compound; symmetry; case; theory; result; lab value
Rb₂PdCr₂Te₄; Fmmm; -; HSEsol; "theoretical least direct gap 1.50 eV; density 5.12 g/cm³; energy above competing phases 0 meV/atom"; -
LiSc2O3; Immm; -; r²SCAN; volume 10.3 Å³/atom; -
CsPtGe; Cmce; -; r²SCAN; energy of formation -0.47 eV/atom; -
GeSi3; P-4m2; -; r²SCAN; theoretical least direct gap 0.84 eV; -
CuGeC; P3; -; r²SCAN; energy of formation 0.07 eV/atom; -
SnVO₂; Pc; -; r2SCAN+U+rVV10; energy of formation -1.90 eV/atom; -
Be2GeON2; Cmc21; -; r²SCAN; volume 8.7 Å³/atom; -
Ru₃Te₅; Cmc2₁; -; PET-MAD, harmonic, on a structure that the potential relaxed and DFT didn't; "lowest optical phonon at Γ (negative if imaginary) by a learned potential 47 cm⁻¹; highest phonon at Γ without the LO shift by a learned potential 240 cm⁻¹; lowest phonon among the waves that double the cell (negative if imaginary) by a learned potential 24 cm⁻¹; most imaginary phonon (negative, or 0 if there is none) by a learned potential 0 cm⁻¹; top of the phonon spectrum by a learned potential 242 cm⁻¹; mean phonon frequency by a learned potential 152 cm⁻¹"; -
Cu15Fe3Sc16Ti2O37N2; P-62m; -; r2SCAN+U, by a search for non-collinear orders; net moment with spins free to turn 0.00 μB per formula unit; -
Ca₂AlAsO₆; P2₁/c; -; r²SCAN; "density 4.59 g/cm³; energy above competing phases 71 meV/atom; cohesive energy 5.46 eV/atom"; -
Cr₂SnO₅; C2/c; -; r2SCAN+U+rVV10; energy of formation -2.22 eV/atom; -
SrZr₂O₅; Cmmm; -; r²SCAN; net moment 0.00 μB/atom; -
MoPdAg₂; P4/nmm; -; r²SCAN; energy of formation -0.02 eV/atom; -
Ge₅C₂F₂; P1; -; r2SCAN+rVV10; "density 4.52 g/cm³; energy above competing phases 86 meV/atom; cohesive energy 4.82 eV/atom; states at Fermi level 0.02 per eV per atom"; -
CrRu3Si4; R3; -; r²SCAN; "density 7.55 g/cm³; energy above competing phases 8 meV/atom; cohesive energy 5.68 eV/atom; states at Fermi level 0.21 per eV per atom"; -
monoclinic CuO; C2/c; -; r2SCAN+U; "density 6.15 g/cm³; energy above competing phases -148 meV/atom"; density 6.45 g/cm³ (298 K)
K₄LiSn₂N₃; P2₁2₁2₁; -; r²SCAN; energy of formation -0.25 eV/atom; -
Heusler Ru₂FeSn; -; -; r²SCAN; "density 10.58 g/cm³; energy above competing phases -41 meV/atom; cohesive energy 5.23 eV/atom; states at Fermi level 0.47 per eV per atom"; -
GdSc₄Fe₅; P4/m; double counting: fixed, bands: r2scan, kelvin: 600; r2SCAN+DMFT at 600 K with a fixed double counting, paramagnetic; "paramagnet's gap by DMFT 0.0 eV; paramagnet's largest lasting local moment along one axis by DMFT 1.00 μB; largest instantaneous local moment along one axis by DMFT 1.96 μB"; -
AlRuO₄; P4̄2₁m; -; r²SCAN; volume 9.8 Å³/atom; -
Mg3SiPN5; Pna21; compare: mixture; BEEF-vdW; "formation energy in BEEF-vdW -0.989 eV per atom; spread of the formation energy over BEEF-vdW's ensemble 0.210 eV per atom; spread of the energy above the mixture of its competing phases 2 meV per atom; share of the ensemble in which it lies below the mixture of its competing phases 3 %"; -
MgAl₂SiN₄; Pmn2₁; (110) slab; r2SCAN+rVV10; surface energy 2.33 J/m2; -
MnWN₂; P6₃/mmc; -; r²SCAN; energy of formation -0.63 eV/atom; -
Cs₂SrFeI₅F; Cm; -; r2SCAN+U; "largest atomic moment 3.31 μB; magnetisation 0.00 T; lead of parallel spins over the best other order -1 meV per magnetic atom"; -
CoAl3O6; R32; -; r2SCAN+U; energy of formation -2.83 eV/atom; -
InGe; P2₁/m; -; r²SCAN; volume 25.2 Å³/atom; -
Y₂GaP₃; Pnma; -; r2SCAN+rVV10; "density 4.37 g/cm³; energy above competing phases 206 meV/atom; cohesive energy 4.95 eV/atom; states at Fermi level 0.02 per eV per atom"; -
SrFeSi₂O₆; P2₁/c; -; r2SCAN+U; volume 11.8 Å³/atom; -
Ta₄B₃; Pmmm; -; r²SCAN; net moment 0.00 μB/atom; -
zinc-blende MgSe; F-43m; -; diffusion Monte Carlo on cohesion (with LDA's fixed nodes, against r2SCAN); correction by diffusion Monte Carlo to the cohesive energy -0.04 eV per atom; -
Nd2Zr3N3; P21/m; -; r²SCAN; energy of formation -1.42 eV/atom; -
Zn₃Sn₃P₄; P1̄; -; r2SCAN+rVV10; volume 23.6 Å³/atom; -